Computed values

CuNCO (Pm) by rev-vdW-DF2 -> E_form 0.33 eV per atom
SnPtS4 (Pma2) by PBEsol -> E_form -0.47 eV per atom
K2Li4Ac2BiSb3 (Cm) by HSE06 -> E_form -0.92 eV per atom
Y4GaScN6 (C2/m) by mBEEF (remark: doubtful: it includes the strain energy of another functional's geometry) -> E_form -1.54 eV per atom
Y2Co5Sb2 (P4/mmm) by r2SCAN (remark: doubtful) -> E_form -0.08 eV per atom
MnRhCoGe (F-43m) by HSE06 -> E_form -0.57 eV per atom
MgZnPbSnTe4 (P2/m) by r2SCAN -> E_form -0.46 eV per atom
AlZnSbO (P4/nmm) by r2SCAN -> E_form -0.99 eV per atom
GaTaO4 (Immm) by r²SCAN+D3(BJ) (remark: doubtful: it includes the strain energy of another functional's geometry) -> E_form -2.65 eV per atom
W2Co3PtNi2 (Pmm2) by HSE06 -> E_form 0.36 eV per atom
Tl2Te5 (C2/m) by r2SCAN -> E_form -0.16 eV per atom
U2NiCdSn2 (P-6m2) by SOGGA11 (remark: doubtful) -> E_form 0.21 eV per atom
Pd8AuGe2 (C2/m) by MACE-MPA-0 (machine-learned potential) -> E_form -0.33 eV per atom
Zr2FeIr (P4/mmm) by MACE-MPA-0 (machine-learned potential) -> E_form -0.52 eV per atom
C12H18Cd2Cl4N6Te2 (P-1) by PET-OMAD-S+D3(BJ) (machine-learned potential) -> E_form -0.21 eV per atom
SrNbPO2 (P4/mmm) by WC (remark: doubtful: it includes the strain energy of another functional's geometry) -> E_form -1.99 eV per atom